First-principles data

ScNbSi2 (space group Pmn21, no. 31), biaxially strained by -2.4% in the (010) plane by LDA -> theoretical bandgap energy 0.00 eV
ordered Hf0.5Zr0.5 (space group P-6m2, no. 187) by PBEsol -> electronic DOS in a window of about ±0.2 eV centered on the Fermi energy 0.974 states/eV per atom, Fermi velocity averaged over the Fermi surface 3.221 10⁵ m/s
Pt2IrNiSi4 (space group Pm, no. 6) by PET-MAD-S 1.6 (machine-learned potential) -> mean atomic volume 14.1 Å³ per atom
ordered Ta0.75Nb0.25N (space group C2/m, no. 12) by PBEsol -> E_f -1.30 eV per atom
InNi3 (space group Cmmm), on the lattice of PdNi3 by PBEsol -> magnetization M 0.06 μB/atom
rubidium hydroxide (RbOH) (space group P21/m, no. 11) by PBE+D3(BJ) -> Rb-site bond length averaged over the 11 nearest neighbours 3.040 Å
Ba5Ni4NO13 (space group Pm, no. 6) by PBE+U -> magnetization M 0.22 μB/atom
Ga2BN2Sb (space group P3m1) by rev-vdW-DF2 -> E_f -0.06 eV per atom